Computed values

Sn$_{23}$Rh$_{36}$Y [R3] / r2SCAN / magnetic moment: 0.00 Bohr magnetons per atom
CuTcZr$_2$ [Fm$\bar{3}$m] / r2SCAN / magnetic moment: 0.00 Bohr magnetons per atom
InSbS4 [P2/m] / r²SCAN+rVV10 / magnetic moment: 0.00 Bohr magnetons per atom
Sr7NiTi6Ir2O24 [P1] / HSE06 / magnetic moment: 0.00 Bohr magnetons per atom
ThCr2Si2-type Pd$_2$SrSb$_2$ / r2SCAN / magnetic moment: 0.00 Bohr magnetons per atom
ordered Ge$_{0.75}$Si$_{0.25}$Te [Pmn2$_1$] / r²SCAN+rVV10 / magnetic moment: 0.00 Bohr magnetons per atom
TaS [P-6m2] / r2SCAN / magnetic moment: 0.00 Bohr magnetons per atom
Zn$_4$KP$_3$ [R$\bar{3}$m] / r2SCAN / magnetic moment: 0.00 Bohr magnetons per atom
CrAg$_2$O$_2$ [P$\bar{3}$m1] / r2SCAN / magnetic moment: 0.55 Bohr magnetons per atom
Ga2Hf5N3 [R-3m] / r2SCAN / magnetic moment: 0.00 Bohr magnetons per atom
TiSc$_4$N$_5$ [Immm] / r2SCAN / magnetic moment: 0.00 Bohr magnetons per atom
Bi$_2$Pb$_2$La [R$\bar{3}$m] / r2SCAN / magnetic moment: 0.00 Bohr magnetons per atom